Relaxed structures from a DFT study of these cases:
- the reaction Al(CO)* + CO(g) → Al(CO)2* at a top Al atom (originally bonded to 6 F) on α-AlF3(01-12) at its sixfold site
- the reaction Al(CO)2* + 3 F* → Al vacancy + AlF3(CO)2(g) at a top Al atom (originally bonded to 6 F) on α-AlF3(01-12) at its sixfold site
- the reaction Al* + 3 F* → Al vacancy + AlF3(g) at a top Al atom (originally bonded to 6 F) on α-AlF3(01-12) at its sixfold site
- the reaction Al* + 3 F* + 2 CO(g) → Al vacancy + AlF3(CO)2(g) at a top Al atom (originally bonded to 6 F) on α-AlF3(01-12) at its sixfold site
- the vacancy left by removing a top Al atom (originally bonded to 6 F) and 3 F on α-AlF3(01-12) at its sixfold site
- the etch reaction AlF3(s) + 2 CO(g) → AlF3(CO)2(g) of bulk AlF3 (R-3c)
- a top Al atom (originally bonded to 6 F) carrying 1 CO on α-AlF3(01-12) at its sixfold site
- a top Al atom (originally bonded to 6 F) carrying 2 CO on α-AlF3(01-12) at its sixfold site

They can include metastable forms and reference structures, such as a clean host or a free molecule. Learned potentials proposed many of the starting structures, and made any amorphous part.

A slab (Al48C2F144O2), relaxed in r2SCAN+rVV10 with the first 56 atoms held:
196
Lattice="13.872 0 0 0.5614 13.8607 0 0 0 30" pbc="T T F"
F 6.68 0.451 6
F 13.616 0.451 6.001
F 3.353 3.916 6
F 10.285 3.914 6.001
F 6.958 7.379 6.001
F 13.898 7.383 6
F 3.633 10.847 6
F 10.57 10.849 6
F 1.965 0.369 7.363
F 8.901 0.369 7.363
F 3.991 1.794 7.396
F 10.927 1.794 7.397
F 5.574 3.834 7.363
F 12.509 3.834 7.362
F 0.663 5.26 7.395
F 7.6 5.259 7.396
F 2.246 7.3 7.363
F 9.181 7.299 7.362
F 4.272 8.725 7.396
F 11.207 8.725 7.395
F 5.854 10.765 7.363
F 12.791 10.765 7.363
F 0.944 12.19 7.396
F 7.88 12.19 7.396
Al 0.153 0.141 7.579
Al 7.089 0.141 7.579
Al 3.762 3.606 7.579
Al 10.697 3.606 7.58
Al 0.434 7.072 7.579
Al 7.37 7.071 7.579
Al 4.042 10.536 7.579
Al 10.978 10.537 7.579
Al 3.605 0.18 7.966
Al 10.541 0.18 7.967
Al 0.277 3.646 7.966
Al 7.214 3.645 7.967
Al 3.886 7.111 7.966
Al 10.822 7.111 7.965
Al 0.559 10.576 7.966
Al 7.494 10.576 7.966
F 6.93 1.913 8.076
F 13.866 1.913 8.076
F 2.002 3.298 8.083
F 8.938 3.297 8.086
F 3.603 5.378 8.076
F 10.539 5.378 8.075
F 5.611 6.763 8.085
F 12.546 6.763 8.082
F 7.211 8.843 8.075
F 14.147 8.843 8.077
F 2.283 10.227 8.084
F 9.219 10.228 8.083
F 3.883 12.308 8.076
F 10.819 12.308 8.077
F 5.891 13.693 8.084
F 12.827 13.693 8.084
F 4.139 3.346 9.424
F 11.078 3.341 9.422
F 0.807 6.774 9.41
F 7.744 6.807 9.419
F 4.436 10.263 9.407
F 1.084 13.745 9.445
F 11.336 10.312 9.486
F 8.029 13.764 9.455
F 3.285 0.607 9.614
F 10.262 0.573 9.634
F 13.829 4.049 9.617
F 6.896 4.059 9.615
F 3.561 7.536 9.612
F 10.512 7.53 9.619
F 7.208 11.001 9.616
F 14.061 11.044 9.573
F 0.943 8.923 10.758
F 2.413 10.993 10.772
F 5.458 0.618 10.863
F 12.405 0.591 10.93
F 7.607 2.026 10.941
F 2.12 4.059 10.857
F 9.064 4.075 10.87
F 4.26 5.494 10.893
F 11.205 5.48 10.902
F 5.721 7.543 10.877
F 12.668 7.523 10.874
F 7.882 8.95 10.859
F 4.551 12.413 10.873
F 0.654 1.999 10.964
F 9.369 11.011 10.985
F 11.527 12.418 11.016
Al 3.874 3.747 11.14
Al 10.809 3.745 11.133
Al 0.543 7.201 11.118
Al 7.482 7.221 11.134
Al 4.161 10.679 11.116
Al 0.276 0.25 11.182
Al 7.202 0.283 11.213
Al 0.702 10.648 11.215
Al 3.761 0.288 11.344
Al 0.41 3.748 11.345
Al 4.012 7.224 11.35
Al 11.112 10.675 11.267
Al 10.686 0.288 11.39
Al 7.344 3.759 11.351
Al 10.952 7.215 11.362
Al 7.633 10.679 11.356
F 3.487 2.05 11.616
F 10.428 2.05 11.609
F 5.587 3.441 11.619
F 12.528 3.427 11.613
F 7.085 5.526 11.588
F 14.03 5.514 11.607
F 2.254 6.901 11.61
F 9.198 6.889 11.612
F 3.748 8.988 11.597
F 10.712 8.963 11.648
F 12.864 10.309 11.608
F 5.861 10.352 11.594
F 7.362 12.432 11.6
F 14.344 12.387 11.598
F 2.56 13.81 11.622
F 9.507 13.815 11.641
F 6.856 0.703 12.935
F 3.541 4.224 12.87
F 10.496 4.155 12.89
F 7.158 7.676 12.866
F 14.117 7.702 12.864
F 1.215 10.229 12.874
F 3.777 11.129 12.861
F 4.196 0.003 13.038
F 13.807 0.609 12.971
F 7.98 10.335 13.047
F 10.944 11.095 13.032
F 0.826 3.526 13.055
F 7.747 3.569 13.064
F 11.362 6.924 13.076
F 4.366 6.988 13.085
F 11.165 0.181 13.166
F 8.999 0.89 14.108
F 1.439 12.448 14.096
F 2.259 0.758 14.208
F 8.124 12.52 14.217
F 12.646 4.121 14.342
F 5.966 11.059 14.324
F 4.323 2.209 14.428
F 5.695 4.239 14.39
F 0.904 5.646 14.448
F 9.327 7.621 14.371
F 11.546 9.084 14.367
F 13.129 11.259 14.371
Al 3.969 3.927 14.519
Al 10.914 3.959 14.545
F 7.873 5.666 14.454
Al 0.623 7.391 14.524
Al 7.581 7.402 14.523
F 2.352 7.629 14.462
F 4.461 9.126 14.457
Al 0.918 10.79 14.493
Al 4.253 10.866 14.508
Al 0.636 0.383 14.558
Al 7.304 0.39 14.682
F 11.23 2.174 14.754
Al 11.247 10.812 14.834
Al 3.93 0.447 14.874
Al 10.509 0.511 14.864
Al 0.537 3.861 14.873
Al 7.44 3.91 14.887
Al 4.142 7.358 14.934
Al 11.083 7.42 14.903
Al 7.767 10.85 14.856
F 0.216 2.059 14.982
F 7.076 2.164 15.014
F 10.858 12.65 15.015
F 5.62 0.072 15.113
F 2.339 3.575 15.093
F 9.284 3.604 15.1
F 3.793 5.57 15.131
F 10.808 5.583 15.14
F 5.933 7.064 15.084
F 7.421 9.027 15.127
F 0.506 9.137 15.072
F 9.513 10.496 15.061
F 4.075 12.495 15.099
F 12.906 7.102 15.151
F 2.559 10.554 15.154
F 0.634 13.621 16.002
F 7.937 0.098 16.25
F 3.443 0.845 16.417
F 11.819 10.755 16.402
F 7.357 11.261 16.411
F 0.171 4.195 16.461
F 7.195 4.285 16.491
F 3.84 7.761 16.519
F 10.74 7.759 16.488
C 11.82 0.045 16.603
C 9.574 1.288 16.701
O 9.329 1.826 17.657
O 12.525 13.637 17.682

A slab (Al48C2F144O2), relaxed in r2SCAN+rVV10 with the first 56 atoms held:
196
Lattice="13.872 0 0 0.5614 13.8607 0 0 0 30" pbc="T T F"
F 6.68 0.451 6
F 13.616 0.451 6.001
F 3.353 3.916 6
F 10.285 3.914 6.001
F 6.958 7.379 6.001
F 13.898 7.383 6
F 3.633 10.847 6
F 10.57 10.849 6
F 1.965 0.369 7.363
F 8.901 0.369 7.363
F 3.991 1.794 7.396
F 10.927 1.794 7.397
F 5.574 3.834 7.363
F 12.509 3.834 7.362
F 0.663 5.26 7.395
F 7.6 5.259 7.396
F 2.246 7.3 7.363
F 9.181 7.299 7.362
F 4.272 8.725 7.396
F 11.207 8.725 7.395
F 5.854 10.765 7.363
F 12.791 10.765 7.363
F 0.944 12.19 7.396
F 7.88 12.19 7.396
Al 0.153 0.141 7.579
Al 7.089 0.141 7.579
Al 3.762 3.606 7.579
Al 10.697 3.606 7.58
Al 0.434 7.072 7.579
Al 7.37 7.071 7.579
Al 4.042 10.536 7.579
Al 10.978 10.537 7.579
Al 3.605 0.18 7.966
Al 10.541 0.18 7.967
Al 0.277 3.646 7.966
Al 7.214 3.645 7.967
Al 3.886 7.111 7.966
Al 10.822 7.111 7.965
Al 0.559 10.576 7.966
Al 7.494 10.576 7.966
F 6.93 1.913 8.076
F 13.866 1.913 8.076
F 2.002 3.298 8.083
F 8.938 3.297 8.086
F 3.603 5.378 8.076
F 10.539 5.378 8.075
F 5.611 6.763 8.085
F 12.546 6.763 8.082
F 7.211 8.843 8.075
F 14.147 8.843 8.077
F 2.283 10.227 8.084
F 9.219 10.228 8.083
F 3.883 12.308 8.076
F 10.819 12.308 8.077
F 5.891 13.693 8.084
F 12.827 13.693 8.084
F 4.14 3.348 9.423
F 11.063 3.372 9.445
F 0.806 6.791 9.416
F 7.743 6.806 9.423
F 11.345 10.238 9.429
F 4.425 10.273 9.421
F 1.123 13.731 9.425
F 7.993 13.756 9.462
F 3.344 0.6 9.63
F 10.254 0.595 9.616
F 6.913 4.063 9.619
F 13.836 4.072 9.611
F 3.561 7.54 9.614
F 10.511 7.512 9.628
F 7.183 11.008 9.614
F 14.058 11.042 9.575
F 12.439 0.604 10.809
F 2.128 4.083 10.848
F 0.926 8.941 10.787
F 2.401 10.988 10.816
F 11.527 12.369 10.795
F 0.689 2.015 10.914
F 7.602 2.017 10.934
F 9.066 4.069 10.937
F 4.26 5.5 10.9
F 5.718 7.543 10.879
F 12.659 7.527 10.892
F 7.864 8.949 10.853
F 9.353 10.991 10.925
F 4.553 12.413 10.916
F 5.484 0.602 11.034
F 11.191 5.477 10.99
Al 3.87 3.75 11.138
Al 0.537 7.207 11.122
Al 7.474 7.215 11.134
Al 4.154 10.681 11.132
Al 11.105 10.687 11.149
Al 0.272 0.274 11.152
Al 7.259 0.27 11.23
Al 10.816 3.71 11.194
Al 0.68 10.673 11.226
Al 0.417 3.751 11.336
Al 7.624 10.677 11.341
Al 10.738 0.241 11.377
Al 3.749 0.291 11.382
Al 7.343 3.748 11.358
Al 4.009 7.225 11.352
Al 10.943 7.218 11.376
F 10.446 2.016 11.606
F 3.479 2.054 11.622
F 5.58 3.441 11.605
F 12.551 3.412 11.602
F 7.085 5.523 11.599
F 14.034 5.524 11.61
F 2.251 6.917 11.619
F 9.189 6.916 11.636
F 3.749 8.99 11.611
F 10.713 8.991 11.639
F 12.831 10.333 11.61
F 5.857 10.352 11.612
F 7.377 12.422 11.64
F 14.339 12.404 11.599
F 2.553 13.814 11.611
F 9.532 13.76 11.578
F 13.841 0.665 12.921
F 3.548 4.22 12.875
F 7.153 7.689 12.869
F 14.109 7.729 12.87
F 1.099 10.264 12.924
F 3.763 11.121 12.891
F 10.896 11.193 12.936
F 7.13 0.706 13.007
F 0.859 3.522 13.034
F 10.537 4.078 12.97
F 8.008 10.327 13.037
F 11.771 13.759 12.961
F 7.675 3.517 13.078
F 4.376 6.998 13.09
F 11.332 7.005 13.117
F 4.614 13.858 13.113
F 12.679 4.281 14.211
F 1.259 12.432 14.221
F 5.978 11.061 14.302
F 8.216 12.474 14.274
F 4.201 2.157 14.433
F 0.958 5.671 14.399
F 7.803 5.654 14.408
F 2.366 7.665 14.436
F 11.547 9.169 14.428
Al 3.922 3.894 14.531
F 5.663 4.114 14.453
Al 0.643 7.38 14.512
Al 7.553 7.375 14.52
F 9.309 7.605 14.473
F 4.479 9.125 14.505
Al 4.255 10.854 14.528
Al 0.387 0.42 14.589
F 2.114 0.591 14.565
Al 0.872 10.768 14.564
Al 11.167 10.884 14.61
Al 7.401 0.349 14.745
Al 10.958 3.987 14.67
F 13.004 11.127 14.722
F 9.256 0.622 14.846
Al 0.48 3.905 14.839
Al 7.742 10.802 14.831
Al 7.448 3.881 14.894
Al 4.129 7.342 14.939
Al 11.089 7.422 14.936
F 5.668 0.064 15.013
Al 3.912 0.408 14.953
F 0.17 2.127 14.985
F 9.531 10.434 15.05
F 7.196 2.091 15.127
F 2.295 3.595 15.113
F 9.231 3.688 15.052
F 3.794 5.558 15.115
F 5.916 7.06 15.113
F 12.915 7.123 15.135
F 7.396 9.012 15.106
F 0.52 9.11 15.136
F 10.815 5.644 15.221
F 2.541 10.556 15.155
F 4.128 12.442 15.208
F 11.375 2.629 15.544
F 10.974 12.349 15.562
F 13.835 13.685 15.793
F 14.01 4.328 16.415
F 7.396 11.194 16.408
F 8.377 13.702 16.434
F 7.169 4.295 16.491
F 3.8 7.73 16.524
F 10.847 7.916 16.508
Al 10.184 13.782 16.48
F 3.697 0.809 16.553
C 11.491 0.782 17.092
C 9.072 1.897 17.551
O 12.217 1.209 17.831
F 10.345 13.076 17.984
O 8.821 2.72 18.265

A slab (Al48C2F144O2), relaxed in r2SCAN+rVV10 with the first 56 atoms held:
196
Lattice="13.872 0 0 0.5614 13.8607 0 0 0 30" pbc="T T F"
F 6.68 0.451 6
F 13.616 0.451 6.001
F 3.353 3.916 6
F 10.285 3.914 6.001
F 6.958 7.379 6.001
F 13.898 7.383 6
F 3.633 10.847 6
F 10.57 10.849 6
F 1.965 0.369 7.363
F 8.901 0.369 7.363
F 3.991 1.794 7.396
F 10.927 1.794 7.397
F 5.574 3.834 7.363
F 12.509 3.834 7.362
F 0.663 5.26 7.395
F 7.6 5.259 7.396
F 2.246 7.3 7.363
F 9.181 7.299 7.362
F 4.272 8.725 7.396
F 11.207 8.725 7.395
F 5.854 10.765 7.363
F 12.791 10.765 7.363
F 0.944 12.19 7.396
F 7.88 12.19 7.396
Al 0.153 0.141 7.579
Al 7.089 0.141 7.579
Al 3.762 3.606 7.579
Al 10.697 3.606 7.58
Al 0.434 7.072 7.579
Al 7.37 7.071 7.579
Al 4.042 10.536 7.579
Al 10.978 10.537 7.579
Al 3.605 0.18 7.966
Al 10.541 0.18 7.967
Al 0.277 3.646 7.966
Al 7.214 3.645 7.967
Al 3.886 7.111 7.966
Al 10.822 7.111 7.965
Al 0.559 10.576 7.966
Al 7.494 10.576 7.966
F 6.93 1.913 8.076
F 13.866 1.913 8.076
F 2.002 3.298 8.083
F 8.938 3.297 8.086
F 3.603 5.378 8.076
F 10.539 5.378 8.075
F 5.611 6.763 8.085
F 12.546 6.763 8.082
F 7.211 8.843 8.075
F 14.147 8.843 8.077
F 2.283 10.227 8.084
F 9.219 10.228 8.083
F 3.883 12.308 8.076
F 10.819 12.308 8.077
F 5.891 13.693 8.084
F 12.827 13.693 8.084
F 4.137 3.349 9.425
F 11.067 3.359 9.424
F 0.812 6.785 9.414
F 7.74 6.814 9.425
F 4.442 10.274 9.419
F 1.121 13.731 9.432
F 11.337 10.259 9.457
F 8 13.756 9.45
F 3.316 0.604 9.625
F 10.235 0.569 9.618
F 6.895 4.073 9.614
F 13.832 4.066 9.612
F 3.562 7.546 9.614
F 10.508 7.506 9.624
F 7.2 11.009 9.619
F 14.08 11.049 9.577
F 12.432 0.594 10.798
F 2.12 4.079 10.849
F 0.958 8.934 10.779
F 2.428 11.004 10.798
F 0.675 2.008 10.936
F 7.584 2.031 10.925
F 9.051 4.082 10.907
F 4.257 5.505 10.895
F 11.19 5.461 10.934
F 12.668 7.51 10.883
F 5.721 7.554 10.882
F 7.874 8.96 10.877
F 4.56 12.425 10.915
F 11.51 12.368 10.872
F 5.457 0.611 10.965
F 9.361 10.987 10.979
Al 3.863 3.758 11.136
Al 0.543 7.206 11.119
Al 7.479 7.225 11.138
Al 4.17 10.688 11.126
Al 0.26 0.265 11.163
Al 7.229 0.285 11.196
Al 10.804 3.713 11.16
Al 0.708 10.664 11.225
Al 11.124 10.663 11.22
Al 0.406 3.748 11.338
Al 4.012 7.232 11.348
Al 3.736 0.302 11.373
Al 10.719 0.251 11.374
Al 7.334 3.765 11.35
Al 10.949 7.192 11.367
Al 7.636 10.691 11.351
F 10.417 2.032 11.56
F 3.474 2.064 11.623
F 12.537 3.416 11.601
F 5.572 3.45 11.611
F 7.071 5.536 11.604
F 14.039 5.521 11.615
F 2.257 6.915 11.623
F 9.186 6.897 11.628
F 10.724 8.945 11.632
F 3.757 9 11.615
F 12.877 10.297 11.597
F 5.868 10.363 11.617
F 7.367 12.441 11.633
F 14.356 12.393 11.623
F 2.549 13.816 11.623
F 9.494 13.804 11.615
F 13.831 0.632 12.945
F 10.501 4.08 12.933
F 3.532 4.231 12.877
F 7.154 7.716 12.876
F 14.115 7.74 12.867
F 1.25 10.282 12.901
F 3.83 11.151 12.895
F 11.22 0.029 12.96
F 6.944 0.734 12.958
F 0.846 3.515 13.04
F 10.951 11.046 12.982
F 4.053 0.044 13.122
F 7.676 3.537 13.072
F 11.339 6.876 13.087
F 4.383 6.985 13.085
F 7.952 10.395 13.078
F 12.654 4.224 14.23
F 11.565 8.998 14.321
F 13.106 11.072 14.34
F 5.651 4.17 14.425
F 0.955 5.661 14.37
F 7.813 5.673 14.403
F 9.32 7.593 14.417
F 2.37 7.652 14.439
F 4.516 9.127 14.427
F 8.192 12.573 14.366
F 9.103 0.749 14.475
F 4.19 2.185 14.481
Al 3.914 3.929 14.533
Al 0.639 7.375 14.508
Al 7.575 7.404 14.52
Al 0.919 10.735 14.539
Al 4.273 10.854 14.537
F 6.01 11.078 14.522
F 1.263 12.452 14.464
Al 0.303 0.43 14.633
F 2.053 0.62 14.561
Al 10.923 3.926 14.613
Al 7.265 0.467 14.667
Al 11.33 10.712 14.739
Al 0.478 3.917 14.836
Al 7.429 3.936 14.89
Al 4.145 7.365 14.918
Al 11.097 7.35 14.91
Al 7.815 10.818 14.878
Al 3.832 0.433 14.96
F 0.175 2.148 15.019
F 9.568 10.477 14.994
F 11.077 12.539 14.967
F 5.612 0.092 15.106
F 7.079 2.162 15.098
F 2.292 3.625 15.124
F 9.207 3.653 15.062
F 3.796 5.586 15.141
F 5.936 7.088 15.108
F 12.93 7.062 15.148
F 0.536 9.095 15.137
F 2.587 10.509 15.15
F 10.802 5.565 15.201
F 7.446 9.033 15.165
F 4.086 12.463 15.179
F 11.298 2.424 15.298
F 13.564 13.845 15.749
Al 10.217 13.677 15.854
F 8.019 0.133 16.4
F 13.995 4.346 16.411
F 11.729 10.648 16.391
F 7.147 4.342 16.487
F 3.843 7.812 16.497
F 10.785 7.779 16.486
F 7.676 11.282 16.489
F 3.602 0.798 16.569
C 10.941 0.996 16.981
C 10.163 12.221 17.523
O 11.512 1.479 17.811
O 10.023 11.628 18.459
